First-principles data

Formula  Space group  Case  Functional  E_vac − E_CBM [eV]
LiCsTeO4(1 0 0)  No. 82  film thickness 9.1 Å  PBE  4.12